{"compound": "O8TlW2Y", "space_group": "I-4", "system": "neutral thallium-site vacancy", "method": "r2SCAN meta-GGA", "vacancy-induced change in total magnetic moment [Bohr magnetons]": 0.00}
{"compound": "BaLi2Mg6O20Ti6", "space_group": "R-3", "system": "neutral oxygen-site vacancy", "method": "r²SCAN+U", "vacancy-induced change in total magnetic moment [Bohr magnetons]": 0.00}
{"compound": "BeLiO4V", "space_group": "R3", "system": "neutral oxygen-site vacancy", "method": "r2SCAN meta-GGA", "vacancy-induced change in total magnetic moment [Bohr magnetons]": 2}
{"compound": "K7Ga9S16", "space_group": "P1", "system": "neutral Ga vacancy", "method": "r²SCAN+rVV10", "vacancy-induced change in total magnetic moment [Bohr magnetons]": 1}